crystal	symmetry	system	theory	computed largest spacing between adjacent energy levels near the Fermi level [eV]	computed energy gap between occupied and unoccupied states [eV]
Ba4PbSn3O12	Im-3m	Al substituting for Sn, 1 in 6	HSE06	1.710	0.000